Calculated properties

Formula	Symmetry	System	Functional	Remark	Result
tetragonal Ba₂Ga₇Sn	#115	neutral point defect V(Ba), vs. pure elements, 30 atoms/cell	PBEsol	-	E_form 3.1 eV
orthorhombic SrMg₂O₃	#71	(010) face, film thickness 8.3 Å	PBEsol	-	surface energy per unit area 1.0 J/m2
YSeF	Pnma	neutral H interstitial, 24-atom cell	PBEsol	doubtful: the moment doesn't fit the electron count, so bands are partly filled on this k-mesh	net spin magnetization integrated over the cell 0.556 μ_B; highest spin moment of any atom 0.159 μ_B
orthorhombic Hf₆In₅Sb	#65	(010) face, film thickness 19.8 Å	PBEsol	-	density of states within about 0.2 eV of the Fermi energy 0.663 states/eV per atom
TaWS₂Se₂	-	point defect Sb(Se) (next to 1 Ta and 2 W) in a sheet, 1-in-12 replacement	PBEsol	-	density of states within about 0.4 eV of the Fermi energy 0.454 states/eV per atom
YTaN2O	Pmc21	(110) surface, 9.0 Å film	SevenNet-0 (machine-learned potential)	-	surface energy per unit area 1.5 J/m2
cubic SrPbAl₂O₆	#225	-	rSCAN	doubtful: the cell and its end members may not have kept one structure	excess enthalpy over a mechanical mixture of Pm3̄m SrAlO₃ and Pm3̄m PbAlO₃ -6.291 meV per atom
rhombohedral IrPt₃Sb₈	#148	(0001) face, film thickness 11.2 Å	r²SCAN	-	work function φ 4.6 eV
Ga3SiCN3	Pm	neutral Si interstitial, 32-atom cell, from the pure elements	r²SCAN	-	E_form 8.8 eV
tetragonal MgTiCu₄	#123	neutral point defect Ti(Mg), vs. pure elements, 24 atoms/cell	BLYP	doubtful: it includes the strain energy of another functional's geometry	E_form -0.2 eV
monoclinic SnPtSSe₃	#8	two-dimensional (2D) nanosheet, 1 ML	HSE06+D3	-	theoretical lowest direct band-gap energy E_dir 2.178 eV
trigonal KLi₂AcBi₂	#164	-	HSE06	-	theoretical lowest direct band-gap energy E_dir 1.316 eV; directionally averaged hole effective mass (harmonic mean) 0.208 mₑ